We ran PET-OMat-S (machine-learned potential) on MnGa2Al6 (space group P-62m) (P-62m order with 67% unlike pairs) (remark: not the ground state) and found that its energy relative to the P-62m order with 0% unlike pairs is 105.1 meV/atom.